DFT results

Q: What does r2SCAN+rVV10//rev-vdW-DF2 give for MoONCl adsorbed on Mo/N-terminated β-Mo2N(001) (remark: the same calculation in rev-vdW-DF2 missed its lab check)?
A: The formation energy with Mo(s), HCl(g), NH$_{3}$(g), H$_{2}$O(g) and H$_{2}$(g) as reference species is -2.77 eV.

Task: estimate the unimolecular rate theory on PBE0-D3(BJ) result for gaseous WCl6 (10 Pa partial pressure, N$_{2}$ buffer gas at 100 Pa) (remark: the same calculation in ωB97M-V missed its lab check on main-group rates; spin-orbit coupling is treated only roughly).
Answer: upper bound on the total one-step unimolecular decomposition rate constant, as log10(k/s⁻¹), at 100 °C -11.8, upper bound on the total one-step unimolecular decomposition rate constant, as log10(k/s⁻¹), at 200 °C -5.6, upper bound on the total one-step unimolecular decomposition rate constant, as log10(k/s⁻¹), at 300 °C -1.7, upper bound on the total one-step unimolecular decomposition rate constant, as log10(k/s⁻¹), at 400 °C 0.7 and temperature where the upper bound to the summed rate of one-step unimolecular decomposition pathways equals 0.01 s⁻¹ 290 °C

Q: What does optB88-vdW//r2SCAN+rVV10 give for the reaction HfCp(NMe2)3 → Hf(C5H5)(NMe2)2* + NMe2* (HfCp(NMe2)3 = (cyclopentadienyl)tris(dimethylamido)hafnium) at a full inhibitor layer of butanethiol (bound by BuSH → C4H9S* + ½ H2; 6.1 per nm²), less one molecule per cell, on clean Cu(111) (1.48 nm² supercell) (remark: not checked against measurements; a surface atom is drawn up, over an unknown barrier; from a constrained structure, not a true saddle; its electronic state is in doubt)?
A: The saddle-point energy relative to the isolated reactants is 2.75 eV, the activation barrier relative to the adsorbed state is 3.76 eV and the ΔE$_{TS}$ = E$_{TS}$(with inhibitor) − E$_{TS}$(without inhibitor), best site on each surface is 3.15 eV.

Task: estimate the r2SCAN+rVV10 result for O-deficient Ca-doped monoclinic ZrO$_{2}$ (P21/c), 3.12% of cations replaced by Ca, 1.56% of O sites vacant to balance the dopant and 3.12% more vacant and uncompensated (zero stress, one Zr$_{31}$CaO$_{61}$ special quasirandom structure (SQS)) (remark: only r2SCAN+rVV10 found the lowest electronic state).
Answer: ρ 5.692 g/cm^3

Task: estimate the DD-PBE0 on HSE06 geometries result for Mg on Zn's site next to a vacancy of Zn in wurtzite ZnO [P63mc] (charge 0, spin 1, about C1 symmetry, nucleus: Zn with 4 O at 1.94 to 2.01 Å, 2.01 Å from the atom with the most spin).
Answer: ⁶⁷Zn electric quadrupole coupling e²qQ/h 17.6 MHz and local spin population from Voronoi analysis 0.006 electrons

Task: estimate the r2SCAN+rVV10 result for antipolar o-Hf$_{0.5}$Zr$_{0.5}$O$_{2}$ (Pbca) with Ge substituted at 18.8% of the cation sites (zero stress, one Hf$_{13}$Zr$_{13}$Ge$_{6}$O$_{64}$ special quasirandom structure (SQS)).
Answer: average effective coordination number of Ge 5.2, average bond length of Ge 1.895 Å, average effective coordination number of Hf 6.6, average bond length of Hf 2.126 Å, average effective coordination number of Zr 6.7 and average bond length of Zr 2.137 Å

Task: estimate the HSE06 on r2SCAN geometries result for the intrinsic-type stacking fault on the (111) plane of germanium [Fd$\bar{3}$m] (p = 10×10²⁰ cm⁻³) (remark: not checked against measurements).
Answer: fault energy per unit area 61.7 mJ/m²

Q: What does PBEsol + transition-state theory with r2SCAN vibrations give for the Ta adatom on Al/Ta-terminated D022 Al3Ta(112) (unreconstructed surface) (remark: the same calculation in r2SCAN missed its lab check on pure metals' adatoms; its lowest form is Ta on Al's site plus Al adatom; a lower path may exist)?
A: The decimal logarithm of the defect diffusivity in cm²/s for surface migration across [11$\bar{1}$] at 300 °C is -21.9, the log10(δD_s / cm³ s⁻¹) at 100 °C across [11$\bar{1}$], stoichiometric crystal is -61.6, the log10(δD_s / cm³ s⁻¹) at 300 °C across [11$\bar{1}$], stoichiometric crystal is -43.5 and the log10(δD_s / cm³ s⁻¹) at 400 °C across [11$\bar{1}$], stoichiometric crystal is -38.5.

Q: What does rev-vdW-DF2 give for the reaction CH3CH* → CH3C* + H* on Si-terminated C49-TiSi2(021) (axes a < c < b) (remark: not checked against measurements)?
A: The ΔE$_{r}$ (each adsorbed species calculated separately) is -0.28 eV.

Task: estimate the r2SCAN+rVV10//rev-vdW-DF2 result for the reaction Al(CH3CH(CH2)CH3)3Cl* + ScCp2* → Sc(CH3CH(CH2)CH3)Cp2* + Al(CH3CH(CH2)CH3)2Cl* on Al/Sc-terminated Al3Sc(111) (remark: the same calculation in rev-vdW-DF2 missed its lab check).
Answer: transition-state energy relative to the separately adsorbed reactants 1.48 eV

Task: estimate the ωB97M-V//ωB97X-D3(BJ) result for the gas-phase ion-pair dissociation e⁻ + MoBr₂(CO)₃ → MoBr(CO)₃⁺ + Br⁻ + e⁻ (remark: not checked against measurements; far from the other functionals; a ground state's spin is unsure).
Answer: reaction threshold energy from thermochemistry at 0 K 7.36 eV

Task: estimate the ωB97M-V//r2SCAN+rVV10 result for the reaction Mo(CO)6 → Mo(CO)5* + CO at a full inhibitor layer of 1,2,4-triazole (bound by triazole + OH* → C2H2N3* + H2O; 3.4 per nm²), less one molecule per cell, on a-SiO$_{2}$ slab with 4.1 surface OH per nm² (1.45 nm² supercell) (remark: not checked against measurements; one patch of a glass that a learned potential made; the slab has a lower form).
Answer: saddle-point energy relative to the isolated reactants 0.90 eV, activation barrier relative to the adsorbed state 1.65 eV, ΔE$_{TS}$ = E$_{TS}$(with inhibitor) − E$_{TS}$(without inhibitor), best site on each surface 0.68 eV, energy change of reaction from isolated reactants to adsorbed products 0.42 eV and reaction energy from the separated reactants to the separated products 0.77 eV

Task: estimate the ωB97M(2)//PBE0-D3(BJ) result for the gas-phase reaction CrCl2 → CrCl + Cl.
Answer: ΔH$_{diss}$(298 K) of the bond 380.6 kJ mol⁻¹

Q: What does CCSD(T)//ωB97X-D3(BJ) give for the gas-phase dissociative electron attachment e⁻ + Si(nPr)F3 → SiF3 + nPr⁻ (remark: not checked against measurements)?
A: The reaction threshold energy from thermochemistry at 0 K is 4.25 eV.

Task: estimate the DFT (PBEsol) result for cleavage fracture on a (0001) plane decorated with As_Co substitutional defects in cobalt metal [P6$_{3}$/mmc] (4.78 As atoms/nm² (1 per 4 primitive surface cells), charge-neutral supercell, cleaved between atomic layers 1.98 Å apart, As on the relaxed cleavage surface).
Answer: vacuum work function (of the face with As) 4.67 eV

Task: estimate the PBEsol at r2SCAN's lattice result for the complex formed by C on the Si site and H at an interstitial site in 4H-carborundum (4H polytype, charge 0, Cs symmetry, local vibrational mode: the 3rd highest of 5, a bend or wag of H across its bond to C).
Answer: harmonic frequency 973 1/cm

Q: What does r2SCAN meta-GGA give for Li incorporated on the In sublattice in zinc-blende indium(III) arsenide (q = -2)?
A: The off-center displacement of Li is 0.00 Å.

Task: estimate the r2SCAN+rVV10 result for the reaction Si-O + NH3 → Si-NH2 + H-O of one molecule with one Si-O bond in SiCO glass without hydrogen (carbon content 9 at.%, represented by Si$_{42}$C$_{10}$O$_{64}$) (at one 1.68 Å bond picked for a low transition state and for a low product, with the attacked Si bonded to 3 O and 1 C, and the leaving O to 2 Si at an angle of 125° to the bond, with the molecule beside it, before it reacts) (remark: the glass is a bond-switching model).
Answer: net Bader charge of the silicon atom under attack 3.13 e, leaving O Bader charge -1.62 e, Bader charge on the N atom of the molecule -1.36 e and net Bader charge on the transferring H 0.47 e

Task: estimate the r2SCAN+rVV10 result for a surface Si atom (bonded to 4 Ni and Si, and to O of the adsorbate; 0.1 Å above the adsorbate-free surface's top heavy atom) beside intact adsorbed SiMe3(OMe) on clean NiSi(010) slab (Miller indices referred to the Pnma cell with b shortest) (coverage 0.89 × 10¹⁴ cm⁻²) (remark: the thin slab distorts; the surface is metastable, as it has a lower form).
Answer: minimum bond distance r$_{min}$(Si–Ni) 2.23 Å, maximum Si–Ni bond length 2.41 Å, interatomic distance between bonded Si atoms 2.47 Å and silicon–oxygen bond distance to the adsorbate 1.89 Å

Q: What does optB88-vdW//rev-vdW-DF2 give for Rh(acac)2(ad) + H(ad) → Rh(acac)(ad) + acacH(ad) on the (211) face of rhodium (Hacac: acetylacetone (enol), acac: acetylacetonate) (remark: the same calculation in rev-vdW-DF2 missed its lab check; only an estimate, as no saddle converged)?
A: The transition-state energy relative to the separately adsorbed reactants is 1.71 eV.

Q: What does B2GP-PLYP-D3(BJ)//ωB97X-D3(BJ) give for the gas-phase diatomic AuI dissociating to Au + I (remark: not checked against measurements; includes a large, rough spin-orbit shift)?
A: The bond dissociation energy (BDE) at 0 K is 2.32 eV.

Q: What does r2SCAN meta-GGA give for a Si vacancy with added 2 H near the interface of SiO2 on 4H-SiC(11-20) (depth 2.3 Å in 4H-SiC, interface 1) (remark: one site in one model; a broken-symmetry spin state; the same calculation in HSE06 missed its lab check)?
A: The thermodynamic transition level ε(0/-1) relative to the 4H-SiC valence band maximum is 1.17 eV.

Q: What does HSE06 on r2SCAN geometries give for an O atom (bonded to 1 In and 3 Zn; 3.21 Å from the defect) at interstitial H (charge -1; as a hydroxyl; nearest metals Zn at 2.5 Å, Zn at 2.6 Å, In at 2.7 Å, In at 2.9 Å and Zn at 2.9 Å) in amorphous In-Ga-Zn-O (In:Ga:Zn = 2:1:3) (remark: such values missed their lab check; a learned potential made the glass; it may ionize in a larger cell; metals trap two of the electrons, and in HSE06 such forms are almost never as stable as charge +1)?
A: The NQCC C_Q for ¹⁷O is 2.74 MHz.

Task: estimate the r2SCAN-D4//ωB97X-D3(BJ) result for gaseous Cu(acac)(NCMe) (name: (acetonitrile)(acetylacetonato)copper) (remark: not checked against measurements; the ion is at best metastable).
Answer: anion VDE 1.06 eV